DFT results

CaFrH$_3$ (space group Pm-3m) by HSE → calculated direct band gap 3.98 eV, calculated band gap with SOC 3.78 eV, calculated smallest direct gap including spin–orbit coupling (SOC) 3.78 eV
Sr4Ru2O9 (space group P321) by HSE → calculated direct band gap 2.76 eV
V$_2$Se$_3$ (space group P1) by HSE → calculated direct band gap 1.09 eV
InSc$_2$RbS$_4$ (space group P-6m2) by HSE → calculated direct band gap 2.79 eV, calculated band gap with SOC 1.84 eV
V$_3$O$_{10}$As (space group P-4m2) by HSE → calculated direct band gap 3.03 eV, calculated band gap with SOC 3.03 eV
Cu2CoO4 (space group Fd-3m) by HSE → calculated direct band gap 1.80 eV
AcCeCs$_2$Se$_4$ (space group P2/m) by HSE → calculated direct band gap 3.04 eV
NiCuSbS$_4$ (space group Imma) by HSE → calculated direct band gap 0.68 eV, calculated band gap with SOC 0.67 eV
Zr$_2$CaF$_{10}$ (space group C2/c) by r²SCAN → calculated direct band gap 6.67 eV
C$_{20}$H$_{24}$Cl$_2$N$_8$Ru (space group I4) by HSE → calculated direct band gap 2.82 eV, calculated band gap with SOC 2.75 eV
NpCs$_6$O$_6$ (space group R-3) by HSE → calculated direct band gap 3.59 eV
SrBaSi (space group Pnma) by HSE → calculated direct band gap 0.34 eV, calculated band gap with SOC 0.35 eV, calculated smallest direct gap including spin–orbit coupling (SOC) 0.35 eV
U$_2$RaK$_2$O$_7$ (space group I4/mmm) by r2SCAN+U → calculated direct band gap 2.47 eV, calculated band gap with SOC 2.01 eV
LaCaSrSbO$_6$ (space group P-1) by HSE → calculated direct band gap 5.70 eV, calculated band gap with SOC 5.35 eV, calculated smallest direct gap including spin–orbit coupling (SOC) 5.70 eV
GdCs$_3$Sb$_2$O$_6$ (space group P-3m1) by HSE → calculated direct band gap 3.84 eV, calculated band gap with SOC 3.74 eV
Sr14Sn3P12 (space group R3) by r2SCAN+rVV10 → calculated direct band gap 1.38 eV, calculated band gap with SOC 1.37 eV
Fr2CaBr4 (space group I4/mmm) by HSE → calculated direct band gap 5.41 eV, calculated band gap with SOC 5.19 eV, calculated smallest direct gap including spin–orbit coupling (SOC) 5.19 eV
Bi$_2$CuSe$_4$O$_{12}$ (space group P2$_1$/c) by HSE → calculated direct band gap 3.91 eV, calculated band gap with SOC 3.82 eV
CsKTiSe3 (space group C2/m) by HSE → calculated direct band gap 2.07 eV, calculated band gap with SOC 2.07 eV
AmUSr$_2$O$_6$ (space group P2$_1$/c) by HSE → calculated direct band gap 2.89 eV
TcMgLa$_2$O$_6$ (space group C2/m) by HSE → calculated direct band gap 3.36 eV
ScBeNaTe$_3$ (space group Cmcm) by r2SCAN+rVV10 → calculated direct band gap 1.20 eV, calculated band gap with SOC 0.83 eV
CdBaOTe (space group P6$_3$mc) by r2SCAN+rVV10 → calculated direct band gap 2.11 eV, calculated band gap with SOC 1.87 eV
NiLi$_2$Cs$_2$F$_6$ (space group C2/m) by r2SCAN+U → calculated direct band gap 4.85 eV